formula  space group  case  method  remark  result
HgMgS2  P3m1, trigonal  neutral antisite mercury on the magnesium sublattice (Hg_Mg), 36-site supercell  HSEsol  -  computed largest spacing between adjacent energy levels near the Fermi level 1.579 eV; computed HOMO-LUMO energy gap ΔEHL 1.579 eV
Cd2Zn3S3Se2(11-20)  R3m, rhombohedral  t_film = 7.9 Å  LDA  -  mean nearest-neighbour distance 2.321 Å; vertical distance between the film's topmost and bottommost nuclei 6.981 Å; minimum distance between any two atoms 2.219 Å
CaHfNi2C2  P-4m2  neutral Ca vacancy, 24-atom cell, from the pure elements  LDA  -  formation enthalpy 4.38 eV
Cs2Cd2I5Br  I4/mmm, tetragonal  -  LDA  -  θD^el 150.9 K
ZrTiSn2(100)  Pmn21, orthorhombic  t_film = 8.5 Å  r²SCAN  doubtful: it includes the strain energy of another functional's geometry  γ_surf 1.14 J m-2
LaGaO3  -  (100) film, thickness ≈ 8 Å, Se substituted for the outermost O  PBEsol  -  mean nearest-neighbour distance 2.094 Å; vertical distance between the top and bottom atoms 9.211 Å; distance from a substituted site to the nearest host atom in the film 2.361 Å
RuPd2NiGe2  P-4m2  neutral Ru-on-Ni antisite, 24-atom cell  LDA  -  electronic DOS in a window of about ±0.4 eV centered on the Fermi energy 0.772 states/eV per atom
WS2  -  sheet  revPBE  -  conduction band minimum below the vacuum level 3.81 eV
Li2Sn5(100)  P4/mbm, tetragonal  t_film = 10.2 Å  PBE+D3(BJ)  -  electronic DOS in a window of about ±0.2 eV centered on the Fermi energy 0.471 states/eV per atom
ZnO  -  (10-10) film, thickness ≈ 11 Å, Cu substituted for the outermost Zn  PBE  -  electronic DOS in a window of about ±0.2 eV centered on the Fermi energy 0.325 states/eV per atom; spin polarization near EF -33.47 %; maximum local spin moment 0.398 μB
Cu2Sb-type MnAlGe(100)  -  t_film = 3.8 Å  PBEsol  -  γ_surf 1.62 J m-2
MnN2O6  Pa-3, cubic  -  PBEsol  -  maximum local spin moment 4.488 μB